Calculated properties

According to OFR2, CaAg4Sb in F-43m has a density of states within about 0.4 eV of the Fermi level of 0.361 states/eV per atom. According to PBEsol, Pb replacing In in Ag3In in C2/m (1 of 8 replaced) has a density of states within about 0.4 eV of the Fermi level of 0.304 states/eV per atom.